r²SCAN+rVV10 gives rhombohedral Ba2AgSi in R3m, no. 160 a principal EFG component Vzz at the Ag site of 23.2 ×10²¹ V/m², an electric field gradient asymmetry η at the silver nucleus of 0.02, a principal EFG component Vzz at the Si site of -0.87 ×10²¹ V/m² and an electric field gradient asymmetry η at the silicon nucleus of 0.20.